Calculated properties

With r2SCANh, we obtain for CeSrBaO4 in Pnma, no. 62 a computed band gap of 3.01 eV. With r2SCAN+U, we obtain for Mg15V2O18 in C2/m a computed band gap of 1.62 eV. Calculations on Zr3Sr2Ba2O8Se2 in I4/mmm, no. 139 with HSE06 yield a computed band gap of 2.83 eV. Calculations on MnW4N70O in P1, no. 1 with r2SCAN+rVV10 yield a computed band gap of 0.63 eV.